Simulation summary

- wurtzite AlN [P63mc], Ge on Al's site next to a vacancy of Al, charge 0, spin 1, about C1 symmetry, nucleus: N with 3 Al at 1.87 to 1.88 Å, with the most spin: HSE06 ¹⁴N Fermi contact hyperfine constant 15.0 MHz, dipolar hyperfine coupling T of ¹⁴N (A∥ = A_iso + 2T) 18.3 MHz, ¹⁴N nuclear quadrupole coupling constant 5.35 MHz, quadrupole asymmetry parameter 0.04, Voronoi spin population of the atom 0.809 electrons, integrated s spin density inside the atomic PAW sphere 0.021 electrons